crystal & space group & method & mean density of states in a window of roughly ±0.2 eV centred on E$_{F}$ [states/eV per atom] & DOS spin polarization near E$_{F}$ [%] & maximum spin magnetic moment on a single atom [μ_B] \\
\hline
BIr$_{3}$Li$_{3}$Ti$_{2}$ & R3m & DFT (PBEsol) & 0.647 & 2.60 & 0.100 \\
AgAs$_{2}$MnSr & I$\bar{4}$m2 & LAK & 0.258 & 75.78 & 4.096 \\